Simulation summary

According to LDA, the (112̄0) Al₂InN₃ surface (P3m1, #156) (4.9-Å-thick slab) (remark: doubtful: it includes the strain energy of another functional's geometry) has a surface energy per unit area of 2.1 J/m².
At the PET-OMAD-S+D3(BJ) (machine-learned potential) level, the (112̄0) wurtzite InN surface (9.0-Å-thick slab) shows a surface energy per unit area of 1.8 J/m².
According to Stillinger-Weber (force field), the (101̄0) 2H-ZnS surface (6.6-Å-thick slab) has a surface energy per unit area of 1.0 J/m².
At the PBEsol level, the (11-20) surface of NiAs-type CrSb (P63/mmc) (5.9 Å film) shows a surface energy per unit area of 1.3 J/m².
According to PBE, the (112̄0) ordered CuIn₀.₅Ga₀.₅O₂ surface (P3̄m1, #164) (4.8-Å-thick slab) has a surface energy per unit area of 0.8 J/m².
At the BLYP+D3(BJ) level, the (100) surface of Zn5Se4Te (I-4m2) (4.1 Å film) shows a surface energy per unit area of 0.6 J/m².
According to RPBE, the (11-20) surface of Cd2Hg2SeTe3 (R3m) (11.6 Å film) (remark: doubtful: it includes the strain energy of another functional's geometry) has a surface energy per unit area of 0.1 J/m².
At the PBE level, the (112̄0) PbTaSe₂ surface (P6̄m2, #187) (5.2-Å-thick slab) shows a surface energy per unit area of 0.8 J/m².